1. Al4 Be2 O11 Sc2 (C2/c, No. 15): r2SCAN net spin moment 0.00 Bohr magnetons per atom
2. Lu2TiTa2Si4 (P21): r2SCAN mean formation energy of a set of vacancies 2.64 eV